Simulation summary

Formula, Symmetry, Case, Functional, Remark, Result
ZrTi2Pt3Si3, "P3m1, No. 156", -2% biaxial strain in the (0001) plane, DFT (r2SCAN), -, calculated E_gap 1.1 eV
Ba4SeS5, "Cm, No. 8", -, DFT (r2SCAN), -, CBM effective mass 0.51 m_e
Cu2SnSiO6, Pmm2, -, r2SCAN+D3(BJ), not the ground state, hole effective mass (harmonic mean over directions) 1.794 m_e; maximum site-projected spin moment 0.704 μ_B
Pb3O4, "Pbam, No. 55", -0.75% biaxial strain in the (100) plane, PET-OMat-S (machine-learned potential), -, E_strain 0.730 meV atom⁻¹; average in-plane stress (tensile positive) -0.897 GPa